When Bi4SrBaO12 (#12) (-0.8% isotropic strain within the (001) plane) is calculated with r²SCAN, the unit-cell parameter a is 12.36 Å, the b lattice parameter is 9.636 Å, the lattice parameter c is 5.637 Å, the crystallographic density D_x is 6.915 g/cm^3, the average distance from each atom to its closest neighbor is 2.166 Å and the shortest Bi–neighbor distance in the first coordination shell is 2.099 Å.
When C6H4F8N2O6 (P-1) is calculated with HSE06+D3, the unit-cell parameter a is 5.018 Å, the b lattice parameter is 6.320 Å, the lattice parameter c is 9.023 Å, the crystallographic density D_x is 2.090 g/cm^3, the average distance from each atom to its closest neighbor is 1.260 Å and the shortest O–neighbor distance in the first coordination shell is 1.199 Å.
When GeCu2O4 (#15) (-1.5% isotropic strain within the (110) plane) is calculated with HSE, the unit-cell parameter a is 5.557 Å, the lattice parameter c is 9.738 Å, the crystallographic density D_x is 5.828 g/cm^3, the average distance from each atom to its closest neighbor is 1.809 Å, the shortest Cu–neighbor distance in the first coordination shell is 1.926 Å and the longest Cu–neighbour distance in the first coordination sphere is 1.954 Å.
We ran HSE06+D3 on CdSn3O4 (I4mm) (at 2 GPa) and found that its unit-cell parameter a is 5.331 Å, its lattice parameter c is 9.021 Å, its crystallographic density D_x is 6.898 g/cm^3, its average distance from each atom to its closest neighbor is 2.174 Å, its shortest Cd–neighbor distance in the first coordination shell is 2.259 Å and its longest Cd–neighbour distance in the first coordination sphere is 2.259 Å.
We ran r²SCAN on Cr9W4 (#166) (-1.6% isotropic strain within the (0001) plane) and found that its unit-cell parameter a is 4.645 Å, its lattice parameter c is 26.33 Å, its crystallographic density D_x is 12.18 g/cm^3, its average distance from each atom to its closest neighbor is 2.430 Å, its shortest W–neighbor distance in the first coordination shell is 2.682 Å and its longest W–neighbour distance in the first coordination sphere is 2.916 Å.
We ran r²SCAN on PdNiSc2 (#123) (remark: doubtful: the k-mesh, or the interpolation on it, may be too coarse) and found that its unit-cell parameter a is 3.253 Å and its lattice parameter c is 25.40 Å.
We ran r²SCAN on TiCo2Mo (#139) (at 5 GPa) and found that its unit-cell parameter a is 3.770 Å, its lattice parameter c is 7.006 Å, its crystallographic density D_x is 8.728 g/cm^3, its average distance from each atom to its closest neighbor is 2.573 Å, its shortest Co–neighbor distance in the first coordination shell is 2.573 Å and its longest Co–neighbour distance in the first coordination sphere is 2.666 Å.
When ZnCd3STe3 (#160) is calculated with r²SCAN, the unit-cell parameter a is 4.434 Å, the lattice parameter c is 43.64 Å, the crystallographic density D_x is 5.479 g/cm^3 and the average distance from each atom to its closest neighbor is 2.660 Å.